DFT results

formula, case, functional, remark, result
low-density non-crystalline InGaZnO4 (mass density 5.53 g/cm³), "Zn atom (bonded to 5 O; 3.87 Å from the defect) at an O vacancy holding one H (charge -1; as H on metal; the missing O was bonded to 1 In, 1 Ga and 2 Zn; nearest metals Zn at 1.9 Å, Ga at 1.9 Å, In at 2.3 Å, Zn at 2.4 Å and Ga at 3.5 Å)", LAK on r²SCAN geometries, "such values missed their lab check; a learned potential made the glass; it may ionize in a larger cell; metals trap two of the electrons, and in HSE06 such forms are almost never as stable as charge +1", ⁶⁷Zn NQCC (C_Q) -30.9 MHz
"dried amorphous SiO2, with strained, exposed Si and 1.4 free OH per nm²", "reaction [C6H5N]H* + HfCl4 → [C6H5N]HfCl3* + HCl at a full inhibitor layer of aniline (bound by aniline → C6H6N* + H*; 1.4 per nm²), 1.45 nm² cell", r²SCAN+rVV10, not checked against measurements; one patch of a glass that a learned potential made; the slab has a lower form, "ΔE, separated reactants → separated products 0.24 eV"
a free-standing (011) film of 8 cation layers cut from polar orthorhombic (Pca21) HfO2, "polar axis c, with 1 HF taken up on each face per 37 Å² cell", PBEsol on r²SCAN+rVV10 geometries, "not checked against measurements; includes the effect of the field from its faces' net charge; it may have no barrier to the lower form; rough, as the bare film leaves this phase; only metastable", "integral adsorption energy per HF, starting from the uncovered film (negative for exothermic uptake) -1.530 eV"
3C-carborundum, "lithium-for-silicon substitution (Li_Si), neutral, 3 unpaired electrons", PBEsol (partly with r²SCAN force constants) + T-matrix and Boltzmann transport, "the same calculation in r2SCAN missed its lab check; leaves out scattering by the defect's spin or reorientation; may not be converged in the phonon mesh; the change in the bonds probably reaches beyond the atoms calculated; from a small supercell, whose images affect the defect strongly", phonon thermal conductivity at 300 K and a defect density of 1 × 10¹⁷ cm⁻³ 482 W/mK; κL at 300 K with 1 × 10¹⁸ defects/cm³ 471 W/mK; κL at 300 K with 1 × 10¹⁹ defects/cm³ 395 W/mK; lattice thermal conductivity (LTC) with 1 × 10^20 defects/cm^3 at T = 300 K 212 W/mK
atomic O adsorbed on Mo(110) precovered with 1.7 PhEt per nm², "1.75 nm² cell, PhEt: ethylbenzene", rev-vdW-DF2, the search may have missed a lower arrangement of the layer, shortest O–Mo bond length between adsorbate and surface 2.06 Å
bare Ru(0001), "bis(cyclopentadienyl)ruthenium adsorbed on a full inhibitor layer of (dimethylamino)trimethylsilane (bound by SiMe3(NMe2) → SiC5H14N* + ½ H2; 1.9 per nm²), less one molecule per cell,, 1.57 nm² cell", transition-state theory on rev-vdW-DF2//r²SCAN+rVV10, not checked against measurements; with estimated vibrations, Arrhenius activation energy for molecular desorption (250 °C) 0.84 eV; log10 k_des (k_des in s⁻¹) for desorption of the intact molecule at 150 °C 7.3; log10 k_des (k_des in s⁻¹) for desorption of the intact molecule at 250 °C 9.2; log10 k_des (k_des in s⁻¹) for desorption of the intact molecule at 350 °C 10.5